Calculated properties

formula & symmetry & experiment & method & result \\
\hline
tetragonal Ba4Zr3O10 & I4/mmm & - & r²SCAN & high-frequency dielectric constant 4.32; frequency of the lowest-lying optical mode 56 cm^-1; highest phonon frequency at Γ with the non-analytical term correction 697 cm^-1 \\
rhombohedral Ca3Bi2Te6 & R-3m & - & r2SCANh & high-frequency dielectric constant 9.81; frequency of the lowest-lying optic mode at the zone centre 19 cm^-1; highest phonon frequency at Γ with the non-analytical term correction 228 cm^-1 \\
CdMnSn2O6 & R3 & - & HSE06, on the structure from r2SCAN & high-frequency dielectric constant 4.03 \\
orthorhombic BiMg2O2(PO4) & Cmcm & - & r²SCAN & high-frequency dielectric constant 3.30; frequency of the lowest-lying optic mode at the zone centre 42 cm^-1; highest phonon frequency at Γ with the non-analytical term correction 1158 cm^-1 \\
ZrS2 & P-3m1 & electronic permittivity = 9.23 (CdI2 type, in the basal plane, 298 K, infrared reflectance) & HSE06+D3 & high-frequency dielectric constant 8.02; frequency of the lowest-lying optic mode at the zone centre 173 cm^-1; highest phonon frequency at Γ with the non-analytical term correction 370 cm^-1 \\
cubic BaSrHfZrO6 & F-43m & - & PBE0 & high-frequency dielectric constant 4.03; frequency of the lowest-lying optic mode at the zone centre -130 cm^-1; highest phonon frequency at Γ with the non-analytical term correction 845 cm^-1 \\
trigonal BiGaTeO6 & P-31c & - & r²SCAN & high-frequency dielectric constant 4.66; frequency of the lowest-lying optic mode at the zone centre 76 cm^-1; highest phonon frequency at Γ with the non-analytical term correction 721 cm^-1; wavenumber of the lowest infrared-active vibration 101 cm^-1; zero-frequency birefringence 0.7 \\
Ba2ZnWO6 & Fm-3m & - & r2SCAN0 & high-frequency dielectric constant 4.13; frequency of the lowest-lying optic mode at the zone centre 125 cm^-1; highest phonon frequency at Γ with the non-analytical term correction 856 cm^-1 \\
orthorhombic BaFe2O4 & Cmc21 & - & HSE06, on the structure from r2SCAN+U & high-frequency dielectric constant 3.91 \\
calcium ferrite-type MgAl2O4 & Pnma & MgAl2O4 (Fd-3m): electronic permittivity = 2.95 (square of refractive index, labelled sodium D line) & r2SCAN0 & high-frequency dielectric constant 2.95; frequency of the lowest-lying optic mode at the zone centre 120 cm^-1; highest phonon frequency at Γ with the non-analytical term correction 931 cm^-1 \\
triclinic Lu3CuO6 & P-1 & - & r2SCAN+U & high-frequency dielectric constant 6.07; frequency of the lowest-lying optic mode at the zone centre 82 cm^-1; highest phonon frequency at Γ with the non-analytical term correction 657 cm^-1; wavenumber of the lowest infrared-active vibration 82 cm^-1; zero-frequency birefringence 1.169 \\
monoclinic ordered Sr0.5Ca0.5O2 & C2/m & - & r2SCANh & high-frequency dielectric constant 3.05; frequency of the lowest-lying optic mode at the zone centre -84 cm^-1; highest phonon frequency at Γ with the non-analytical term correction 954 cm^-1 \\
trigonal BaSb2O6 & P-31m & - & HSE06 & high-frequency dielectric constant 3.11; frequency of the lowest-lying optic mode at the zone centre 89 cm^-1; highest phonon frequency at Γ with the non-analytical term correction 694 cm^-1 \\
orthorhombic ordered Mg0.5Zn0.5O & Pna21 & - & HSE06 & high-frequency dielectric constant 3.17; frequency of the lowest-lying optic mode at the zone centre 113 cm^-1; highest phonon frequency at Γ with the non-analytical term correction 677 cm^-1 \\
RaSr3Ti4O12 & P4/mmm & - & r2SCANh & high-frequency dielectric constant 5.35; frequency of the lowest-lying optic mode at the zone centre -179 cm^-1; highest phonon frequency at Γ with the non-analytical term correction 802 cm^-1 \\
cubic ThO2 & - & electronic permittivity = 4.3 (square of refractive index above lattice frequencies) & HSE06 & high-frequency dielectric constant 4.28; frequency of the lowest-lying optic mode at the zone centre 271 cm^-1; highest phonon frequency at Γ with the non-analytical term correction 589 cm^-1 \\
triclinic Gd3Y5O12 & P1 & - & HSE06, on the structure from r2SCAN & high-frequency dielectric constant 3.62 \\
monoclinic HfV2O6 & C2/m & - & HSE06, on the structure from r2SCAN+U & high-frequency dielectric constant 4.09 \\
rhombohedral SmAgO2 & R-3m & - & HSEsol & high-frequency dielectric constant 4.30; frequency of the lowest-lying optic mode at the zone centre 85 cm^-1; highest phonon frequency at Γ with the non-analytical term correction 655 cm^-1 \\
double perovskite Ba2ErSbO6 & - & - & r2SCAN0 & high-frequency dielectric constant 3.64; frequency of the lowest-lying optic mode at the zone centre 72 cm^-1; highest phonon frequency at Γ with the non-analytical term correction 802 cm^-1 \\
rhombohedral Ba3Lu4O9 & R3 & - & r²SCAN & high-frequency dielectric constant 4.01; frequency of the lowest-lying optic mode at the zone centre 34 cm^-1; highest phonon frequency at Γ with the non-analytical term correction 685 cm^-1 \\
o-HfO2 & Pca21 & HfO2 (phase not stated): electronic permittivity = 4 (from refractive index squared) & r²SCAN & high-frequency dielectric constant 4.70; frequency of the lowest-lying optical mode 122 cm^-1; highest phonon frequency at Γ with the non-analytical term correction 789 cm^-1 \\
rhombohedral SrThN2 & R-3m & - & r²SCAN & high-frequency dielectric constant 6.90; frequency of the lowest-lying optic mode at the zone centre 85 cm^-1; highest phonon frequency at Γ with the non-analytical term correction 526 cm^-1 \\
monoclinic Gd2ZrO5 & C2/c & - & HSE06, on the structure from r2SCAN+U & high-frequency dielectric constant 4.07 \\
monoclinic Na2LiTiF6 & P21/c & - & HSE06, on the structure from r2SCAN+U & high-frequency dielectric constant 2.05 \\
tetragonal In2SeS2 & I41md & - & r²SCAN & high-frequency dielectric constant 4.79 \\
CuZn2AlS4 & I-42m & - & r²SCAN & high-frequency dielectric constant 5.72; frequency of the lowest-lying optic mode at the zone centre 87 cm^-1; highest phonon frequency at Γ with the non-analytical term correction 470 cm^-1 \\
monoclinic DyNbO4 & C2/c & - & r2SCAN0 & high-frequency dielectric constant 4.09; frequency of the lowest-lying optic mode at the zone centre 123 cm^-1; highest phonon frequency at Γ with the non-analytical term correction 879 cm^-1 \\
orthorhombic CaHfO3 & Pnma & - & r²SCAN & high-frequency dielectric constant 4.09; frequency of the lowest-lying optic mode at the zone centre 86 cm^-1; highest phonon frequency at Γ with the non-analytical term correction 794 cm^-1 \\
monoclinic ordered Bi2Te2.5S0.5 & Cm & - & r²SCAN & high-frequency dielectric constant 21.11 \\
scheelite-type AgReO4 & - & - & r²SCAN & high-frequency dielectric constant 4.28; frequency of the lowest-lying optic mode at the zone centre 64 cm^-1; highest phonon frequency at Γ with the non-analytical term correction 953 cm^-1 \\
tetragonal NaErMo2O8 & I-4 & - & r2SCANh & high-frequency dielectric constant 3.83; frequency of the lowest-lying optic mode at the zone centre 114 cm^-1; highest phonon frequency at Γ with the non-analytical term correction 939 cm^-1 \\